Simulation summary

Calculations on the (100) surface of WMoCr [P4/nmm] (4.6 Å film) with LDA (remark: doubtful: it includes the strain energy of another functional's geometry) yield a surface energy σ of 3.86 J m⁻².
Calculations on a (0001) film of Rh2In3 (about 11 Å thick) with PBEsol+DMFT yield a largest persistent d-electron local moment in the paramagnet of 0.076 μ_B, a max. d-shell μ_inst of 1.135 μ_B and a quasiparticle mass enhancement of 1.074.
Calculations on the (11-20) face of RbFeO6I [P312] (7.5 Å slab) with r2SCAN+rVV10 yield an electron affinity of 6.15 eV.
Calculations on the (110) face of La3CuO6 [P2/m] (12.6 Å slab) with LDA (remark: doubtful: it includes the strain energy of another functional's geometry) yield a surface energy σ of 0.92 J m⁻².
In the lab, PtMn (P4/mmm) shows an ordered moment of 4.3 μB (for Mn, neutron diffraction). Calculations on PtMn [P4/mmm] with r2SCAN (remark: doubtful: the run may have ended in a false, metastable or unconverged electronic or spin state) yield a DOS within ~0.4 eV of EF of 0.345 states/eV per atom and a largest local magnetic moment (spin contribution) of 4.114 μ_B.
With vdW-DF-cx, we obtain for Al5NP4 [I-4] a calculated largest energy gap near the Fermi level of 1.420 eV and a calculated energy gap between occupied and unoccupied states of 1.420 eV.
With vdW-DF-cx, we obtain for the point defect Pb_Hg^{0} in PbSn2HgTe4 [P2/m] (cell size N_atoms = 32) a DOS within ~0.4 eV of EF of 0.320 states/eV per atom.
Calculations on the point defect Zn_Hg^{0} (site 3 of 3) in ordered Hg0.5Zn0.5S [Pm] (cell size N_atoms = 24) with PBEsol yield a calculated largest energy gap near the Fermi level of 0.535 eV and a calculated energy gap between occupied and unoccupied states of 0.535 eV.
Calculations on Pd8AgTe2 [C2/m] with PBEsol yield a DOS within ~0.4 eV of EF of 0.547 states/eV per atom.
Calculations on La4FeRuRh2Ge8 [Cm] with LAK (remark: doubtful: it includes the strain energy of another functional's geometry) yield an E_f of -0.67 eV/atom.
Calculations on the (10-10) face of AgMnSe2 [P-3m1] (13.0 Å slab) with HSE06 yield an E_vac − EF of 5.69 eV.
Calculations on BaAl4 [I4/mmm] with r2SCAN yield a DOS within ~0.4 eV of EF of 0.261 states/eV per atom.
Calculations on NbCr2Se5S [Cm] with rev-vdW-DF2 yield a magnetic moment of 0.54 μ_B/atom.
With r2SCAN, we obtain for the (001) face of YAu3Ga2 [C2/m] (12.7 Å slab) an E_vac − EF of 3.92 eV.
With HSE06, we obtain for the point defect Fe_Co in Ta4RhCo [P4/mcc] (1 out of 4) a ΔE_sub of 1.05 eV.
Calculations on the (100) face of Ag2SbS3 [Imm2] (9.2 Å slab) with PBEsol+D3(BJ) yield an electron affinity of 4.59 eV.
With r2SCAN+SOC, we obtain for the (110) surface of Ir5Pt [P4/mmm] (3.8 Å film) (remark: doubtful) a DOS within ~0.2 eV of EF of 1.741 states/eV per atom.
With HSE06, we obtain for the (010) surface of Ti3MoCo2Si3 [Amm2] (21.5 Å film) a DOS within ~0.2 eV of EF of 0.395 states/eV per atom.
With r2SCAN, we obtain for the point defect Mo_W in Nb4W2RuCu [R-3m] (1 out of 8) a ΔE_sub of -0.28 eV.
With PBEsol, we obtain for the point defect La_Y^{0} (site 1 of 2) in La2Y3ScTe6 [P-1] (36-atom supercell, referenced to the pure elements) a formation energy E_f of -0.49 eV.
With r2SCAN, we obtain for the (110) surface of Sr2Pd3 [Cmce] (9.7 Å film) a mean nearest-neighbour (NN) spacing of 2.788 angstrom, a height difference between the highest and lowest nuclei in the film of 8.626 angstrom and a shortest interatomic distance of 2.619 angstrom.
With HSE06, we obtain for Cu substituting for Zn in NaLiZnO2 [P3m1] (1 in 9) a calculated energy gap between occupied and unoccupied states of 2.841 eV, a total magnetic moment per cell of 1 μ_B and a largest local magnetic moment (spin contribution) of 0.714 μ_B.
Calculations on the point defect Cd_Al in Ni7Al [Fm-3m] (1 out of 4) with r2SCAN+rVV10 yield a ΔE_sub of 2.41 eV.
Calculations on the point defect As_Sb (site 1 of 3) in ordered In0.5Al0.5P0.25Sb0.75 [P1] (1 out of 12) with HSE06 yield a calculated largest energy gap near the Fermi level of 0.796 eV and a calculated energy gap between occupied and unoccupied states of 0.796 eV.
With HSEsol, we obtain for the (10-10) face of Fe2Co2PtNi [P-3m1] (10.5 Å slab) a DOS within ~0.2 eV of EF of 0.166 states/eV per atom, a DOS spin polarization near EF of 27.25 % and a largest local magnetic moment (spin contribution) of 3.416 μ_B.
With GAM, we obtain for Nb2MnIn [P4/mmm] a DOS within ~0.4 eV of EF of 0.819 states/eV per atom.
Calculations on the (101) face of Rh5AgIn4 [P4/mmm] (9.4 Å slab) with r2SCAN yield an E_vac − EF of 3.94 eV.
With HSE06, we obtain for Ni2Cu3Al2In3 [Cm] (remark: doubtful: it includes the strain energy of another functional's geometry) a mixing energy relative to Ni2Cu3Al5 and Ni2Cu3In5 in the Cm structure of 25.20 meV/atom.
Calculations on the point defect Bi_Ge (site 2 of 2) in La5Ge2Te [Fmmm] (1 out of 8) with r2SCAN+D3(BJ)-ATM yield a DOS within ~0.4 eV of EF of 1.084 states/eV per atom.
Calculations on Ag3PSe4 [Pmn21] with rev-vdW-DF2 yield a calculated largest energy gap near the Fermi level of 0.376 eV and a calculated energy gap between occupied and unoccupied states of 0.376 eV.
With HSE06, we obtain for a neutral Te interstitial in Pb7S3Se3Te [P1] (28-atom cell) a maximum atomic displacement in the host lattice of 1.460 angstrom.
Calculations on CaCoF4 [I4_1/a] with r2SCAN+rVV10 yield a magnetic moment of 0.50 μ_B/atom.